r2SCAN run on amorphous indium gallium zinc oxide with an atomic ratio of In:Ga:Zn = 1:2:1, O atom (bonded to 1 Ga and 3 Zn; 3.15 Å from the defect) at an O vacancy (charge +2; the missing O was bonded to 2 Ga and 1 Zn; nearest metals Ga at 1.9 Å, Zn at 2.3 Å, Ga at 2.6 Å, Zn at 3.2 Å and Zn at 3.2 Å) (remark: not checked against measurements; a learned potential made the glass; without the cell's charged background, about 0.2 eV higher per unit of positive charge; with the core hole its sign may differ) finished: initial-state O 1s binding-energy shift (relative to its element's mean in the defect-free film) = 0.35 eV, initial-state O 1s binding-energy shift (relative to the same atom without the defect) = 0.15 eV
r2SCAN run on amorphous indium gallium zinc oxide with an atomic ratio of In:Ga:Zn = 1:1:2, O atom (bonded to 1 In and 2 Ga; to 1 In, 1 Ga and 1 Zn without the defect; 3.06 Å from the defect) at interstitial H (charge -1; as a hydroxyl; nearest metals Zn at 2.4 Å, Zn at 2.4 Å, Zn at 2.5 Å, Zn at 2.8 Å and In at 2.9 Å) (remark: such values missed their lab check; a learned potential made the glass; it may ionize in a larger cell; metals trap two of the electrons, and in HSE06 such forms are almost never as stable as charge +1; includes a lasting rearrangement of the glass) finished: quadrupole coupling C_Q of ¹⁷O = 4.76 MHz, field-gradient asymmetry η = 0.76
HSE06 run on interstitial H near the Si2N2O/Si(001) interface, within amorphous Si2N2O, 4.5 Å off interface 2, attached to 1 N in charge state q = +1, to 1 N in charge state q = -1 (remark: one site in one model; one charge is only metastable; its depth differs with its charge; this method missed its lab check; includes rebonding) finished: mass-weighted displacement ΔQ between the charge states (+1/0) = 7.6 amu^½ Å
PBEsol run on hydroxyl-terminated monoclinic HfO2(-111) with 2.3 terminal and 2.3 bridged OH per nm², band of the O-H stretch of OH bonded to two Hf (one mode per cell) at the reacting site after the step O-MoF5* + H2O → O-MoF4(OH)* + HF (earlier: MoF6 binds at O-H and loses F as HF), cell area 1.3 nm² (remark: such values missed their lab check in r2SCAN+rVV10; other bonds also changed, which the equation doesn't show; the product may have lower forms) finished: harmonic wavenumber = 3743 cm-1
LAK on r²SCAN geometries run on manganese-doped 4H-SiC (P6_3mc) containing 1.3×10²¹ cm⁻³ of substitutional Mn_Si (2.78% of that sublattice), charge-neutral periodic doping, quasicubic site bonded to 4 carbon atoms, cell fixed to the undoped r2SCAN lattice, dopant site symmetry 3m, no spin-orbit interaction (remark: not checked against measurements; another form is close in energy, and other methods may prefer it) finished: mean energy of the minority-spin Mn d level in the conduction band (above the valence band edge) = 3.14 eV, bottom of the minority-spin Mn d level in the conduction band (above the valence band edge) = 2.78 eV, top of the minority-spin Mn d level in the conduction band (above the valence band edge) = 3.52 eV, filling of the minority-spin Mn d level in the conduction band = 0.0 %, share on Mn of the minority-spin Mn d level in the conduction band = 75 %
TASK run on defect complex V_O + 2 F near the heterointerface of a monoclinic HfO2(001) film on amorphous SiO2, within non-crystalline SiO2, 0.6 Å from interface no. 1 (remark: one site in one model; a metastable level in HSE06; the same calculation in HSE06 missed its lab check) finished: transition level above valence band of monoclinic HfO2 (+1/0) = 0.32 eV, transition level above valence band of monoclinic HfO2 (0/-1) = 5.33 eV, transition level above valence band of monoclinic HfO2 (-1/-2) = 4.50 eV
r2SCAN run on amorphous Ga-Zn oxide (Ga:Zn = 1:5), Zn atom (bonded to 5 O; 3.70 Å from the defect) at interstitial H (charge -1; as a hydroxyl; nearest metals Zn at 2.5 Å, Zn at 2.5 Å, Zn at 2.6 Å, Zn at 2.6 Å and Zn at 2.9 Å) (remark: such values missed their lab check; a learned potential made the glass; it may ionize in a larger cell; metals trap two of the electrons, and in HSE06 such forms are almost never as stable as charge +1; includes a lasting rearrangement of the glass) finished: quadrupole coupling C_Q of ⁶⁷Zn = -35.4 MHz, field-gradient asymmetry η = 0.52
PBEsol run on Zn- and W-codoped o-ZrO2 (Pca2₁), Zn at 3.12% and W at 3.12% of the cation sublattice, fully relaxed, one Zr30ZnWO64 SQS, uniform shift-across (SA) switching path through Pbcm, O passing through the cation planes (remark: the same calculation in r2SCAN+rVV10 missed its lab check; real films switch at far lower fields) finished: intrinsic coercive field from the path's steepest slope (forward) = 14.3 MV/cm, intrinsic coercive field from the path's steepest slope (backward) = 14.2 MV/cm